Computed values

gaseous CoS2, name: cobalt disulfide by ωB97X-D3(BJ) (remark: a ground state's spin is unsure) → center–ligand internuclear distance R(Co–S) 2.133 Å, angle S-Co-S 180 °